First-principles data

Formula	Space group	System	Method	Remark	Result
single Ce adatom on the Ag(111) surface	-	-	r²SCAN+rVV10	this method missed its lab check on metal adatoms	adsorption energy from the free atom (negative if bound) -3.467 eV
fluorinated β-Ga2O3(010), with 11.6 F per nm²	-	ligand transfer F* + AlCl(CH3)2 → Cl* + AlF(CH3)2, which hands Cl to a top Ga atom (originally bonded to 3 F and 2 O; already with 1 Cl in place of as many F), 1.37 nm² cell	rev-vdW-DF2//r²SCAN+rVV10	r2SCAN+rVV10 missed its lab check on barriers; a higher saddle may lie on the way; other bonds change too; the surface is metastable, as it has a lower form	reverse barrier (from the adsorbed products) 0.37 eV
amorphous InGaZnO₄ with 6.9 OH/nm²	-	band of the O-H stretch of hydrogen-bonded OH bonded to Ga and In (one mode per cell), 1.2 nm² cell	rev-vdW-DF2	such values missed their lab check in r2SCAN+rVV10; one small patch, and a learned potential made the glass	harmonic wavenumber 3220 cm-1
an isolated pair of neutral Si and Se atoms	-	lowest electronic state found, spin-unrestricted	scalar-relativistic r²SCAN	-	net number of unpaired spins (1.1 Å apart) 0.00; net number of unpaired spins (1.2 Å apart) 0.00; net number of unpaired spins (1.3 Å apart) 0.00; net number of unpaired spins (1.4 Å apart) 0.00; net number of unpaired spins (1.5 Å apart) 0.00; net number of unpaired spins (1.6 Å apart) 0.00
B₄C (boron carbide)	Cm, no. 8	Tiᵢ center	r²SCAN with HSE06 band edges	a lower state may be missing; less sure for a partly filled d or f shell; a charge may not be stable; an unsure finite-size correction; the host's gap may be too narrow	transition level above valence band (+4/+3) 0.25 eV; transition level below conduction band (+4/+3) 3.55 eV
Lu,Nb-codoped polar orthorhombic ZrO₂ (Pca2₁) with 12.5% Lu and 12.5% Nb on the cation sites	-	stress-free, one quasi-random Zr24Lu4Nb4O64 cell, single domain, axis 1 the long one and 3 along the polarization as counted from fluorite	DFT (LDA)	not checked against measurements	piezoelectric constant e33 -1.78 C/m²; piezoelectric constant e31 -1.47 C/m²; piezoelectric constant e32 -1.71 C/m²; piezoelectric constant e15 -0.23 C/m²; piezoelectric constant e24 0.83 C/m²
attack of aqueous F⁻, accompanied by NH₄⁺, on SiO₂ (modeled by the SiF₃-OSiH₃ cluster) with rupture of the Si–O bond	-	3 further explicit waters, etchant at 1 mol/L, its parts already together, associative path	LC-ωPBE-D3(BJ)/SMD//B3LYP-D4	this method missed its lab check; the change with temperature is unreliable	log10 of the Eyring rate per bond in s⁻¹ (80 °C, 1 mol/L of preassociated etchant) 6.3
gas-phase dissociative ionization e⁻ + TeH(OEt) → TeH + OEt⁺ (rearranged) + 2 e⁻	-	-	PBE0-D3(BJ)//ωB97X-D3(BJ)	not checked against measurements	thermochemical threshold energy at 0 K 8.27 eV
the gas-phase silylation RhCl(PF3)2 + SiH4 → Rh(SiH3)(PF3)2 + HCl	-	-	transition-state theory with Eckart tunneling on ωB97M-V//ωB97X-D3(BJ)	not checked against measurements	log10 of the rate constant in cm³ molecule⁻¹ s⁻¹ (100 °C, high-pressure limit) -15.4; log10 of the rate constant in cm³ molecule⁻¹ s⁻¹ (200 °C, high-pressure limit) -14.8; log10 of the rate constant in cm³ molecule⁻¹ s⁻¹ (300 °C, high-pressure limit) -14.4; log10 of the rate constant in cm³ molecule⁻¹ s⁻¹ (400 °C, high-pressure limit) -14.1
gas-phase dissociative ionization e⁻ + InCl2(OEt) → InCl2⁺ + OEt + 2 e⁻	-	-	PBE0-D3(BJ)//ωB97X-D3(BJ)	not checked against measurements; a structure keeps a stray imaginary mode	thermochemical threshold energy at 0 K 10.81 eV
reaction TiClBr₂(g) + e⁻ → TiBr₂⁺(g) + Cl(g) + 2e⁻	-	-	ωB97M-V//ωB97X-D3(BJ)	not checked against measurements	thermochemical threshold energy at 0 K 12.42 eV
loss of one F atom from adsorbed PF₃ to the Ni/Si-terminated NiSi(111) surface, leaving PF₂* and F*	-	-	optB88-vdW//rev-vdW-DF2	the same calculation in rev-vdW-DF2 missed its lab check	activation barrier from the adsorbed reactant 0.70 eV; energy of the transition state relative to the gas-phase reactant -0.12 eV
the reaction WOF4* + H* → WOF3* + HF* on Si-terminated tetragonal WSi2(112)	-	-	harmonic transition-state theory on RPBE//rev-vdW-DF2	-	log10 of the forward rate constant in s⁻¹ (200 °C, per site at unit coverages) -5.2; log10 of the forward rate constant in s⁻¹ (300 °C, per site at unit coverages) -2.0; log10 of the forward rate constant in s⁻¹ (400 °C, per site at unit coverages) 0.2; log10 of the backward rate constant in s⁻¹ (300 °C, per site at unit coverages) -0.8
Ge(OH)₂F-SiH₃ + HO₂⁻ reaction in aqueous solution (Ge–Si bond oxidation, SiGe cluster model)	-	3 further explicit waters, etchant at 1 mol/L, multistep oxidation	LC-ωPBE-D3(BJ)/SMD//B3LYP-D4	this method missed its lab check; no saddle was found, so a constrained structure stands in for it	Gibbs energy of the first transition state relative to the separated reactants (Ge-O forms, 25 °C) 21.8 kJ/mol
clean Mo(110) surface	-	Cl atom (bonded to 3 Mo of the surface; one of 2 alike) of reacted SOCl2 (split into S (on Mo), O (on Mo) and 2 × Cl (on Mo)), coverage 0.89 per nm²	r²SCAN ΔSCF on r²SCAN+rVV10 geometries	other products may be lower	core-level Cl 2p3/2 binding energy (from the Fermi level, calibrated to one measured line) 199.34 eV
gaseous tBuNHNH2	-	name: tert-butylhydrazine	ωB97M-V without VV10//ωB97X-D3(BJ)	-	dipole moment 1.59 D; mean static electronic polarizability 10.6 Å³